DFT results

PET-OMAD-S (machine-learned potential) gives Cu2IrGa (Fm-3m) (at 20 GPa) an average volume per atom of 11.7 Å^3/atom.